First-principles data

compound	space group	system	method	remark	DOS near E_F (about ±0.2 eV) [states/eV per atom]
Hf2ZrTiN4	C2/m	-	DFT (PBEsol)	-	0.361
Fe5WSi4	P4/mmm	(110) surface, 5.8 Å film	HSEsol	-	0.326
(001) NiSb₂ surface	Pa3̄	slab thickness = 6.2 Å	hybrid DFT (HSE06)	-	0.184
LaTa₂Ru₃	P4/mmm	-	r²SCAN+SOC	-	0.634
SrRhBi	P2₁/m	-	optB88-vdW	-	0.513
(100) In₃Ga₂Te₃Se₂ surface	I4/mmm	slab thickness = 8.3 Å	hybrid DFT (HSE06)	-	0.096
MgZr3Rh4	R-3m	-	vdW-DF-cx	-	0.849
(101̄0) Mg₃RuPd₂Sn₃ surface	P6̄2m	slab thickness = 6.6 Å	DFT (PBEsol)	-	0.585
Nb5In	P4/mmm	-	DFT (PBEsol)	-	0.770
(010) Ga₅Ge surface	Cmmm	slab thickness = 6.0 Å	DFT (r2SCAN)	doubtful	0.509
(110) MgLaYAg surface	P4mm	slab thickness = 5.3 Å	hybrid DFT (HSE06)	-	0.520
(001) PdAu₄Ag₄ surface	I4/mmm	slab thickness = 6.0 Å	DFT (PBEsol)	doubtful: the k-mesh, or the interpolation on it, may be too coarse	0.310
YGeS	P4/nmm	(101) surface, 10.3 Å film	DFT (PBEsol)	doubtful	0.202
(112̄0) Bi₂AsS surface	R3̄m	slab thickness = 4.0 Å	DFT (LDA)	-	0.368
TaIrAl	P-62m	(10-10) surface, 19.3 Å film	MVS	-	0.492
CaIrSn	P4/nmm	-	DFT (LDA)	-	0.491